{"formula": "Ga2Ir2Fe2TiHf", "sg": "P-4m2", "case": "In at the Ga position (site 1 of 2), 1/8 substitution", "xc": "r2SCAN meta-GGA", "a [Å]": 4.295, "c lattice constant [Å]": 6.094, "average distance from the impurity site to the 8 nearest atoms [Å]": 2.718, "relative variation of the volume per atom [%]": 1.295}
{"formula": "PtSnVSe6", "sg": "Cm", "xc": "HSE06+D3(BJ)", "net magnetization [μ_B/atom]": 0.16}
{"formula": "Au3Ti2(100)", "sg": "P4/nmm", "case": "d_slab = 10.1 Å", "xc": "r2SCAN meta-GGA", "remark": "doubtful: it includes the strain energy of another functional's geometry", "γ_surf [J/m2]": 1.90}
{"formula": "AlGa3P2As2", "sg": "Cmm2", "xc": "DD-RSH-CAM", "calculated largest spacing between adjacent energy levels near the Fermi level [eV]": 1.929, "calculated occupied-unoccupied gap [eV]": 1.929}
{"formula": "ZnRu2W", "sg": "Fm-3m", "case": "neutral Zn-on-W antisite defect, 32-site supercell, all Δμ = 0 relative to the elemental phases", "xc": "r2SCAN meta-GGA", "E_f [eV]": 0.79}
{"formula": "Mo2Mn3Fe", "sg": "R-3m", "xc": "r2SCAN meta-GGA", "remark": "doubtful", "spin polarization around the Fermi energy [%]": -21.71, "maximum spin magnetic moment on a single atom [Bohr magnetons]": 2.555}
{"formula": "PtTa5(110)", "sg": "C2/m", "case": "d_slab = 9.5 Å", "xc": "GGA-PBEsol", "γ_surf [J/m2]": 2.98}
{"formula": "dipotassium monoxide", "sg": "P-3m1", "xc": "B3PW91", "calculated bandgap [eV]": 1.74}
{"formula": "NbTaC2(101)", "sg": "I4_1/amd", "case": "d_slab = 8.0 Å", "xc": "r²SCAN+SOC", "calculated bandgap [eV]": 0.00}
{"formula": "Mn3V2Ta", "sg": "P4/mmm", "xc": "MACE-MPA-0 (machine-learned potential)", "frequency of the lowest Γ-point optical mode (negative values denote imaginary frequencies) [cm^-1]": 94.36}
{"formula": "GaBiO3(001)", "sg": "P2_1/c", "case": "d_slab = 11.3 Å", "xc": "r2SCAN meta-GGA", "E_vac − E_VBM [eV]": 6.00}
{"formula": "sodium trifluorocuprate(100)", "sg": "Pnma", "case": "d_slab = 5.6 Å", "xc": "HSE06 hybrid DFT", "calculated bandgap [eV]": 4.32}